Simulation summary

compound & space group & method & result \\
\hline
GaCo$_2$Ca & R$\bar{3}$m & DFT-r2SCAN & volume 18.8 Å³/atom \\
TlLiNaSb & F$\bar{4}$3m & DFT-r2SCAN & energy above hull 41 meV/atom; cohesive energy 2.25 eV/atom; density 6.06 g/cm³; formation energy with spin-orbit coupling -0.419 eV/atom \\
AlFeLa$_3$S$_7$ & P6$_3$ & DFT-r2SCAN & net magnetic moment 0.00 μB/atom \\
Mg5Pd6Al & Immm & DFT-r2SCAN & states at the Fermi level 0.38 per eV per atom \\
Mo$_2$Ta$_2$C$_3$ & C2/m & DFT-r2SCAN & colour CIELAB (L*) 78; colour CIELAB (a*) 0.00; colour CIELAB (b*) 4; colour CIELAB (C*) 4 \\
ZrCoSi2 & Immm & DFT-r2SCAN & shear modulus 96.3 GPa; Young's modulus 243 GPa; Poisson ratio 0.26; density 5.89 g/cm³; hydrostatic bulk modulus 168 GPa; universal anisotropy index 0.21 \\
CaSb$_3$O$_{13}$P$_3$ & P2$_1$/m & DFT-r2SCAN & mean Bader charge (Ca) 1.72 e; mean Bader charge (Sb) 2.11 e; mean Bader charge (P) 3.87 e; mean Bader charge (O) -1.51 e \\
Ti$_4$AsTe$_5$ & C2/m & DFT-r2SCAN & permittivity at 633 nm (ε1) 2.3; permittivity at 633 nm (ε2) 11 \\
C$_{22}$H$_{38}$N$_2$O$_6$S$_2$ & P$\bar{1}$ & r²SCAN+rVV10 & field gradient Vzz (N) -2.06 ×10²¹ V/m²; field gradient's asymmetry (N) 0.91; quadrupole coupling size (N) 1.02 MHz; highest NQR line (N) 0.994 MHz; field gradient Vzz (S) 0.76 ×10²¹ V/m²; field gradient's asymmetry (S) 0.68 \\
Sc$_2$Ag$_3$YS$_6$ & C2/m & DFT-r2SCAN & volume 21.6 Å³/atom \\
Ag2AuBi & Cmcm & DFT-HSE06 & computed band gap with spin-orbit coupling 0.00 eV \\
Pd$_6$Mg$_5$Ca & P2/m & DFT-r2SCAN & colour CIELAB (L*) 84; colour CIELAB (a*) -2; colour CIELAB (b*) 6; colour CIELAB (C*) 6 \\